{"formula": "Ta₃B₄", "sg": "Immm, No. 71", "case": "point defect Ru_Ta (7-fold site), 1/15 substitution", "xc": "r2SCAN+SOC", "remark": "doubtful: it includes the strain energy of another functional's geometry", "energy of substitution [eV]": 1.74}
{"formula": "Ta2Nb2Ru", "sg": "I4/mmm", "case": "(001) surface, 16.3 Å film", "xc": "r2SCAN+SOC", "DOS near E_F (about ±0.2 eV) [states/eV per atom]": 1.123}
{"formula": "NaAuO₂ (sodium aurate)", "sg": "Cmcm, No. 63", "case": "point defect Co_Au, 1/8 substitution", "xc": "r2SCAN meta-GGA", "lattice parameter a [angstrom]": 3.542, "cell parameter along the b axis [angstrom]": 11.19, "length of lattice vector c [angstrom]": 5.829, "mean distance between the dopant and its 4 nearest neighbours [angstrom]": 1.829, "per-atom volume change ΔV/V_0 [%]": -1.500}
{"formula": "MoPt₆Ni₅", "case": "(001) thin film, thickness ≈ 11 Å, indexed as {110} in the underlying tetragonal cell, Fe substituted for the outermost Ni", "xc": "r2SCAN meta-GGA", "remark": "doubtful", "total magnetic moment per atom [μ_B/atom]": 0.68}